monoclinic TiLuO3 (space group #9)
functional: HSE06
calculated band gap Eg: 1.56 eV